DFT results

We ran r2SCAN on hexagonal RbAg2Au3 intermetallic [P6/mmm, #191] and found that its average volume per atom is 21.9 Å³ per atom.